Calculated properties

With RPBE//rev-vdW-DF2, we obtain for the reaction CpH* → (Cp)* + H* on Al-terminated γ-TiAl(110) (remark: not checked against measurements) a reaction energy for separately adsorbed reactants and products of -0.52 eV.